TASK predicts that ordered HgS$_{0.75}$Se$_{0.25}$ [Pmn2$_{1}$] has a m$_{h}$* (harmonic average over directions) of 0.140 mₑ.
DFT (r2SCAN) predicts that Li$_{2}$CdPbBr$_{6}$ [R3] has a m$_{h}$* (harmonic average over directions) of 1.448 mₑ.
DFT (PBEsol) gives K2TeO4 [I4/mmm] a m$_{h}$* (harmonic average over directions) of 2.095 mₑ, a G$_{Hill}$ of 41.88 GPa, a Hill-averaged Young's modulus of 104.8 GPa, an elastic tensor component C$_{11}$ of 206.8 GPa and an elastic tensor component C$_{12}$ of 21.57 GPa.
r2SCAN+D3(BJ) predicts that LiHfIrSn [F-43m] has a m$_{h}$* (harmonic average over directions) of 0.618 mₑ.
DFT (PBEsol) gives Sc$_{2}$PbHfO$_{6}$ [R3] a m$_{h}$* (harmonic average over directions) of 8.153 mₑ.
DFT (PBEsol) gives Ag$_{2}$MgGeTe$_{4}$ [I-4] (remark: doubtful: the gap is so narrow that the bands may be inverted) a m$_{h}$* (harmonic average over directions) of 0.089 mₑ.
DFT (r2SCAN) gives BaSrZn$_{2}$O$_{2}$S$_{2}$ [P3m1] a m$_{h}$* (harmonic average over directions) of 1.464 mₑ.
DFT (LDA) predicts that CdAl$_{4}$As$_{4}$Te [R3m] has a m$_{h}$* (harmonic average over directions) of 0.324 mₑ.